Formula	Case	Functional	Remark	Result
a free-standing (010) film of 6 cation layers cut from monoclinic (P21/c) Hf0.5Zr0.5O2	Hf and Zr in alternate planes, with 1 × (O added as a peroxide) on each face per 27 Å² cell	r2SCAN+rVV10	not checked against measurements	avg. bond length of surface O (CN = 2) 1.98 Å; mean QTAIM charge of surface O with 2 nearest-neighbour cations -1.21 e; avg. bond length of surface O (CN = 4) 2.21 Å; mean QTAIM charge of surface O with 4 nearest-neighbour cations -1.36 e; mean bond length of peroxide O bound to 2 cations (at the surface) 2.17 Å; mean Bader charge of peroxide O bound to 2 cations (at the surface) -0.66 e
substrate-free ZrO2 film 8 cation layers thick, cut parallel to the (110) plane of the monoclinic P21/c crystal	pristine surfaces, ε_biaxial = -3%	r2SCAN+rVV10	not checked against measurements	avg. bond length of surface O (CN = 2) 1.98 Å; mean QTAIM charge of surface O with 2 nearest-neighbour cations -1.24 e; avg. bond length of surface O (CN = 3) 2.09 Å; mean QTAIM charge of surface O with 3 nearest-neighbour cations -1.31 e
slab model of the orthorhombic Pca21 HfO2 (001) surface (free-standing, 6 cation layers)	bare surfaces, in-plane lattice vectors optimized, as-cleaved areas, polar c-axis, faces assigned from the as-cleaved polarization	r2SCAN+rVV10	not checked against measurements; the film left that phase as it relaxed, and what it became depends on the search	average bond length of 2-fold coordinated O at the negative polar surface 1.99 Å; average Bader charge of O bonded to 2 cations at the negative polar face -1.25 e; average bond length of 3-fold coordinated O at the negative polar surface 2.06 Å; average Bader charge of O bonded to 3 cations at the negative polar face -1.30 e; average bond length of 4-fold coordinated O at the negative polar surface 2.21 Å; average Bader charge of O bonded to 4 cations at the negative polar face -1.37 e
freestanding anatase (I41/amd) TiO2 (100) slab with 8 cation layers	(2×1) surface cell of 72 Å², 10 H2O adsorbed per side	r2SCAN+rVV10	not checked against measurements	avg. bond length of surface O (CN = 2) 1.86 Å; mean QTAIM charge of surface O with 2 nearest-neighbour cations -1.12 e; avg. bond length of surface O (CN = 3) 1.97 Å; mean QTAIM charge of surface O with 3 nearest-neighbour cations -1.20 e; ⟨dM–OH⟩ for 1-coordinate surface OH 1.90 Å; mean QTAIM charge of surface OH with 1 nearest-neighbour cation -0.61 e